First-principles data

We ran r²SCAN on a random alloy of Ta0.5Sb1.5O5 (C2/c) and found that its mean nearest neighbour distances (Ta–O) is 2.00 Å and its mean nearest neighbour distances (Sb–O) is 2.00 Å.